DFT results

hybrid DFT (HSE06) gives YSc2Al (space group P4/mmm) a N(E) within ~0.4 eV of E_F of 1.030 states/eV per atom.
HSE12s gives chlorine incorporated on the selenium sublattice (ClSe) (site 2 of 2) in Y8GaP3Se4 (space group R-3m) (1 out of 8) a N(E) within ~0.4 eV of E_F of 0.276 states/eV per atom.
DFT (PBEsol) predicts that Y3SnTe2 (space group Immm) has a N(E) within ~0.4 eV of E_F of 0.340 states/eV per atom, an arithmetic mean of the Voigt and Reuss shear moduli of 36.12 GPa, an isotropic Young's modulus in the Voigt–Reuss–Hill (VRH) scheme of 91.07 GPa and a Poisson's ratio (Voigt–Reuss–Hill average) of 0.261.
OFR2 gives Ta6C5N (space group Amm2) a N(E) within ~0.4 eV of E_F of 0.474 states/eV per atom.
hybrid DFT (HSE06) predicts that Sr2SiGeS6 (space group Fm-3m) has a N(E) within ~0.4 eV of E_F of 0.355 states/eV per atom.
r2SCAN+SOC predicts that a neutral Ba vacancy in BaInO3 (space group Pm-3m) (35-atom cell) has a N(E) within ~0.4 eV of E_F of 1.036 states/eV per atom.
DFT (PBEsol) gives Y6P2Sb3As (space group Cm) a N(E) within ~0.4 eV of E_F of 0.197 states/eV per atom and a mixing enthalpy with respect to P-3m1 Y3PSb2 and P-3m1 Y3PAs2 of 9.434 meV per atom.
hybrid DFT (HSE06) predicts that hafnium incorporated on the tantalum sublattice (HfTa) (site 1 of 2) in Ti2TaNbC2 (space group P3m1) (12.5% Hf doping) has a N(E) within ~0.4 eV of E_F of 0.535 states/eV per atom.
PBEsol+SOC predicts that chromium incorporated on the niobium sublattice (CrNb) in fergusonite CeNbO4 (1 out of 4) has a N(E) within ~0.4 eV of E_F of 1.262 states/eV per atom, a total spin moment per cell of 4.696 μB, a largest single-site spin moment (m_max) of 2.554 μB and a maximum absolute local orbital moment of 0.645 μB.
hybrid DFT (HSE06) predicts that neutral antisite indium on the silver sublattice (InAg) in La2AgIn3 (space group P3m1) (36-atom simulation cell) has a N(E) within ~0.4 eV of E_F of 0.364 states/eV per atom.
DFT (r2SCAN) predicts that Ta2Pd9Ga (space group P4/mmm) has a N(E) within ~0.4 eV of E_F of 0.666 states/eV per atom.
DFT-LDA gives Sn substituting for Ge in Ti4GeN3 (space group P63/mmc) (16.7% Sn) a N(E) within ~0.4 eV of E_F of 0.458 states/eV per atom.
optB88-vdW gives α-ZrSi a N(E) within ~0.4 eV of E_F of 0.321 states/eV per atom.
rVV10 predicts that hafnium incorporated on the zirconium sublattice (HfZr) in Mg2ZrPt3 (space group P4/mmm) (1 out of 4) has a N(E) within ~0.4 eV of E_F of 0.544 states/eV per atom.
DFT (r2SCAN) predicts that a neutral vacancy on the selenium sublattice (VSe) (site 5 of 8) in Nb2WMoSe8 (space group P1) (24-atom simulation cell) (remark: doubtful: the average over energy may be far from the value at the Fermi level itself, and can even change the other way) has a N(E) within ~0.4 eV of E_F of 0.335 states/eV per atom.
r2SCAN+SOC predicts that Zr2Ta3Ge4 (space group P21/c) has a N(E) within ~0.4 eV of E_F of 0.349 states/eV per atom.
BEEF-vdW predicts that a neutral vacancy on the copper sublattice (VCu) in Ta3Ru4Cu (space group Pmmm) (32-atom simulation cell) has a N(E) within ~0.4 eV of E_F of 0.440 states/eV per atom.
hybrid DFT (HSE06) gives a neutral vacancy on the hafnium sublattice (VHf) (site 2 of 2) in Hf2TiNbN4 (space group I-4m2) (32-atom simulation cell) a N(E) within ~0.4 eV of E_F of 0.273 states/eV per atom.
DFT (PBEsol) gives LaNi2O4 (space group C2/c) (remark: doubtful: it relaxed to a cell whose proportions differ from the given one's by over 8%) a N(E) within ~0.4 eV of E_F of 0.611 states/eV per atom, a spin polarization near the Fermi level of -50.62 % and a largest single-site spin moment (m_max) of 0.399 μB.
DFT-LDA gives Mn2FeCo (space group Pmm2) a N(E) within ~0.4 eV of E_F of 1.214 states/eV per atom.
HISS gives a neutral vacancy on the strontium sublattice (VSr) (8-fold site) in Sr2NiGe2 (space group C2/m) (30-atom simulation cell) a N(E) within ~0.4 eV of E_F of 0.473 states/eV per atom.
hybrid DFT (HSE06) predicts that W5MoIr5Cu (space group Pm) has a N(E) within ~0.4 eV of E_F of 0.450 states/eV per atom.
DFT (r2SCAN) gives BaSn2Ge (space group I-42m) a N(E) within ~0.4 eV of E_F of 0.446 states/eV per atom, an arithmetic mean of the Voigt and Reuss shear moduli of 21.59 GPa, an isotropic Young's modulus in the Voigt–Reuss–Hill (VRH) scheme of 54.77 GPa, a mixing enthalpy with respect to I4/mmm BaGe3 and I4/mmm BaSn3 of 20.36 meV per atom, a Poisson's ratio (Voigt–Reuss–Hill average) of 0.269 and a longitudinal wave speed c_L in a polycrystal of 3.296 km/s.
r2SCAN+SOC gives LaPtAs (space group P63/mmc) a N(E) within ~0.4 eV of E_F of 0.300 states/eV per atom.
DFT (r2SCAN) predicts that Hf4GeC2S (space group P-6m2) has a N(E) within ~0.4 eV of E_F of 0.288 states/eV per atom.
DFT (r2SCAN) gives OsAl2B2 (space group P4/mbm) a N(E) within ~0.4 eV of E_F of 0.221 states/eV per atom.
r2SCAN+D3(BJ) gives Pb substituting for Ta in 1T-TaS2 (space group P-3m1) (11.1% Pb) (remark: doubtful: the cells may differ in a second way, such as a distortion that only some of them made, so their differences needn't come from the stated change) a N(E) within ~0.4 eV of E_F of 0.372 states/eV per atom.
DFT (r2SCAN) predicts that hafnium incorporated on the yttrium sublattice (HfY) in YWO4 (space group C2/c) (1 out of 4) has a N(E) within ~0.4 eV of E_F of 0.471 states/eV per atom.
TM gives Ca3Ni7SiGe (space group R3m) a N(E) within ~0.4 eV of E_F of 0.584 states/eV per atom.
DFT (PBEsol) predicts that TiTaCu (space group P4/nmm) has a N(E) within ~0.4 eV of E_F of 0.896 states/eV per atom.
hybrid DFT (HSE06) gives a neutral vacancy on the barium sublattice (VBa) (12-fold site) in Ba3Sc2O7 (space group I4/mmm) (24-atom simulation cell) a N(E) within ~0.4 eV of E_F of 0.856 states/eV per atom.
HISS predicts that LaYRu2Zn (space group Cm) has a N(E) within ~0.4 eV of E_F of 0.419 states/eV per atom.